First-principles data

gaseous CoCp(CO)(OH2)⁺, cation of: aqua(carbonyl)(cyclopentadienyl)cobalt
functional: ωB97M-V//ωB97X-D3(BJ)
spin multiplicity of the ground state: 2

gaseous MnEt(CO)4⁻, rearranged, anion of: tetracarbonyl(ethyl)manganese
functional: ωB97M-V//ωB97X-D3(BJ)
spin multiplicity of the ground state: 2

gaseous Mo(EtCp)2
functional: ωB97M-V//ωB97X-D3(BJ)
ground-state spin multiplicity: 3

gaseous Ru(acac)2I, acac: acetylacetonate
functional: ωB97M-V//ωB97X-D3(BJ)
ground-state spin multiplicity: 2